Simulation summary

perovskite GdScO₃, under uniaxial strain of +3% in the [100] direction by PBEsol+SOC -> maximum local spin moment 6.741 μ_B, highest atom-resolved orbital moment m_L in absolute value 0.017 μ_B
cubic MoGa₃ in Pm3̄m, No. 221 by DFT (PBEsol) -> near-Fermi-level density of states (DOS, window half-width ≈ 0.2 eV) 0.734 states/eV per atom, mean Fermi velocity ⟨v_F⟩ 4.474 10⁵ m/s, near-E_F spin polarization 6.51 %, maximum local spin moment 0.891 μ_B
tetragonal SrCuAsF in P4/nmm, No. 129, +2.25% [100]/[001] shear strain by DFT (PBEsol) -> frequency of the lowest Γ-point optical mode (negative values denote imaginary frequencies) 57.32 cm⁻¹
tetragonal Sr₂ZnTe₂F₂ in P4̄m2, No. 115, (100) plane strained biaxially by +3.6% by r2SCAN meta-GGA -> frequency of the lowest Γ-point optical mode (negative values denote imaginary frequencies) 57.99 cm⁻¹, one-third of the trace of the high-frequency dielectric tensor 5.130, n_∞ (orientational average) 2.265